First-principles data

* Mn2GaAl2Si [P4mm]: DFT-LDA electronic DOS in a window of about ±0.2 eV centered on the Fermi energy 0.339 states/eV per atom, spin polarisation near the Fermi level 0.34 %, maximum local spin moment 1.836 μB
* Nb6CoCu [Pm-3]: DFT-LDA electronic DOS in a window of about ±0.2 eV centered on the Fermi energy 0.940 states/eV per atom
* cubic BaMoO3: rev-vdW-DF2 (remark: doubtful: the k-mesh, or the interpolation on it, may be too coarse) electronic DOS in a window of about ±0.2 eV centered on the Fermi energy 0.393 states/eV per atom
* TiAg [P-6m2]: WC electronic DOS in a window of about ±0.2 eV centered on the Fermi energy 1.402 states/eV per atom, Fermi-surface average of vF 2.542 10⁵ m/s